DFT results

amorphous HfO$_{2}$ film surface with an areal OH density of 6.7/nm², MoCl5 adsorbed on a full inhibitor layer of butylphosphonic acid (bound by BuPO3H2 + OH* → PC4H10O3* + H2O; 3.3 per nm²), less one molecule per cell,, lateral cell area 1.19 nm², under 10 Pa of gas by transition-state theory on r²SCAN+rVV10 (remark: not checked against measurements; one patch of a glass that a learned potential made; with estimated vibrations) => log10 of the fractional coverage of physisorbed or chemisorbed intact molecules in equilibrium with the gas at 400 °C, not counting reactions -4.7
amorphous WO3 with 4.1 OH per nm² (a model of tungsten's native oxide), MoO2Cl2 adsorbed on a full inhibitor layer of butanethiol (bound by BuSH + OH* → C4H9S* + H2O; 4.1 per nm²), less one molecule per cell,, 1.46 nm² cell, gas at 10 Pa by transition-state theory on optB88-vdW//r²SCAN+rVV10 (remark: not checked against measurements; one patch of a glass that a learned potential made; with estimated vibrations) => log10 of the fractional coverage of physisorbed or chemisorbed intact molecules in equilibrium with the gas at 400 °C, not counting reactions -6.6
Si-CH$_{3}$-terminated amorphous SiO$_{2}$ (4.1 groups per nm²), (dimethylamino)trimethylsilane adsorbed, lateral cell area 1.45 nm², under 10 Pa of gas by transition-state theory on r²SCAN+rVV10 (remark: not checked against measurements; one patch of a glass that a learned potential made; the slab may have a lower form) => log10 of the fractional coverage of physisorbed or chemisorbed intact molecules in equilibrium with the gas at 250 °C, not counting reactions -8.1
amorphous Ta$_{2}$O$_{5}$ film surface with an areal OH density of 4.7/nm², MoCl5 adsorbed, lateral cell area 1.27 nm², under 10 Pa of gas by transition-state theory on r²SCAN+rVV10 (remark: not checked against measurements; includes a surface proton's move; one patch of a glass that a learned potential made; the slab has a lower form) => log10 of the fractional coverage of physisorbed or chemisorbed intact molecules in equilibrium with the gas at 250 °C, not counting reactions 0.0
clean (110) surface of tungsten, HfCl4 adsorbed on a full inhibitor layer of butyltrihydroxysilane (bound by Si(nBu)(OH)3 → SiC4H11O3* + ½ H2; 5.4 per nm²), less one molecule per cell,, lateral cell area 1.48 nm², under 10 Pa of gas by transition-state theory on optB88-vdW//r²SCAN+rVV10 (remark: not checked against measurements; the reference layer relaxed to a lower form; with estimated vibrations) => log10 of the fractional coverage of physisorbed or chemisorbed intact molecules in equilibrium with the gas at 250 °C, not counting reactions -8.2
Si(100)-(2×1):H with one H per dimer atom, SiH4 adsorbed, lateral cell area 1.18 nm², under 10 Pa of gas by transition-state theory on optB88-vdW//r²SCAN+rVV10 (remark: not checked against measurements) => log10 of the fractional coverage of physisorbed or chemisorbed intact molecules in equilibrium with the gas at 250 °C, not counting reactions -7.7
β-Si3N4(0001) with 6.0 OH and 6.0 NH per nm², tricarbonyl(2,3-dimethylbutadiene)ruthenium adsorbed, 1.50 nm² cell, gas at 10 Pa by transition-state theory on HSE06-D3(BJ)//r²SCAN+rVV10 (remark: not checked against measurements; the slab has a lower form) => log10 of the fractional coverage of physisorbed or chemisorbed intact molecules in equilibrium with the gas at 250 °C, not counting reactions -8.7
clean (111) surface of copper, SiH2I2 adsorbed on a full inhibitor layer of butanethiol (bound by BuSH → C4H9S* + ½ H2; 6.1 per nm²), lateral cell area 1.48 nm², under 10 Pa of gas by transition-state theory on optB88-vdW//r²SCAN+rVV10 (remark: not checked against measurements; with estimated vibrations) => log10 of the fractional coverage of physisorbed or chemisorbed intact molecules in equilibrium with the gas at 400 °C, not counting reactions -10.6
bare Ru(0001), (benzene)(1,3-cyclohexadiene)ruthenium adsorbed on a full inhibitor layer of acetylacetone (enol) (bound by Hacac → C5H7O2* + ½ H2; 2.5 per nm²), less one molecule per cell,, 1.57 nm² cell, gas at 10 Pa by transition-state theory on optB88-vdW//r²SCAN+rVV10 (remark: not checked against measurements; with estimated vibrations) => log10 of the fractional coverage of physisorbed or chemisorbed intact molecules in equilibrium with the gas at 250 °C, not counting reactions -5.3
amorphous TiO$_{2}$ film surface with an areal OH density of 4.1/nm², bis(ethylcyclopentadienyl)ruthenium adsorbed on a full inhibitor layer of pyridine (bound by pyridine + H* → C5H6N*; 1.4 per nm²), less one molecule per cell,, lateral cell area 1.46 nm², under 10 Pa of gas by transition-state theory on r²SCAN+rVV10 (remark: not checked against measurements; one patch of a glass that a learned potential made; with estimated vibrations) => log10 of the fractional coverage of physisorbed or chemisorbed intact molecules in equilibrium with the gas at 250 °C, not counting reactions -5.6
amorphous Al2O3 with 7.2 OH per nm², WF6 adsorbed on a full inhibitor layer of bis(dimethylamino)dimethylsilane (bound by SiMe2(NMe2)2 + H* → SiC4H12N* + C2H7N; 1.8 per nm²), 1.11 nm² cell, gas at 10 Pa by transition-state theory on HSE06-D3(BJ)//r²SCAN+rVV10 (remark: not checked against measurements; one patch of a glass that a learned potential made; the slab has a lower form; with estimated vibrations) => log10 of the fractional coverage of physisorbed or chemisorbed intact molecules in equilibrium with the gas at 400 °C, not counting reactions -9.5
bare C54 TiSi$_{2}$(001) surface, Hf(NO3)4 adsorbed, lateral cell area 1.57 nm², under 10 Pa of gas by transition-state theory on rev-vdW-DF2//r²SCAN+rVV10 (remark: not checked against measurements; a lower, reacted state exists; a structure isn't fully relaxed; includes a rearrangement of the surface; its electronic state is in doubt; the slab has a lower form) => log10 of the fractional coverage of physisorbed or chemisorbed intact molecules in equilibrium with the gas at 250 °C, not counting reactions 0.0
hydroxylated monoclinic ZrO2(-111), with 4.5 bridging OH per nm², tricarbonyl(trimethylenemethane)ruthenium adsorbed on a full inhibitor layer of bis(dimethylamino)dimethylsilane (bound by SiMe2(NMe2)2 + H* → SiC4H12N* + C2H7N; 2.3 per nm²), 1.33 nm² cell, gas at 10 Pa by transition-state theory on r²SCAN+rVV10 (remark: not checked against measurements; the reference layer relaxed to a lower form; with estimated vibrations) => log10 of the fractional coverage of physisorbed or chemisorbed intact molecules in equilibrium with the gas at 250 °C, not counting reactions -10.7
clean (110) surface of molybdenum, MoCl5 adsorbed on a full inhibitor layer of ethanol (bound by EtOH → C2H5O* + ½ H2; 5.9 per nm²), lateral cell area 1.54 nm², under 10 Pa of gas by transition-state theory on rev-vdW-DF2//r²SCAN+rVV10 (remark: not checked against measurements; the adsorbed precursor is ionized, so this holds only at about one per cell; with estimated vibrations) => log10 of the fractional coverage of physisorbed or chemisorbed intact molecules in equilibrium with the gas at 400 °C, not counting reactions 0.0
clean (100) surface of TiN, methoxo(methyl)bis(methylcyclopentadienyl)hafnium adsorbed, lateral cell area 1.16 nm², under 10 Pa of gas by transition-state theory on r²SCAN+rVV10 (remark: not checked against measurements) => log10 of the fractional coverage of physisorbed or chemisorbed intact molecules in equilibrium with the gas at 250 °C, not counting reactions -3.7
Cu2O(100) with 5.6 bridging OH per nm² (a model of copper's native oxide), bis(ethylcyclopentadienyl)ruthenium adsorbed on a full inhibitor layer of ethanol (bound by EtOH + OH* → C2H5O* + H2O; 5.6 per nm²), 1.43 nm² cell, gas at 10 Pa by transition-state theory on optB88-vdW//r²SCAN+rVV10 (remark: not checked against measurements; with estimated vibrations) => log10 of the fractional coverage of physisorbed or chemisorbed intact molecules in equilibrium with the gas at 250 °C, not counting reactions -7.7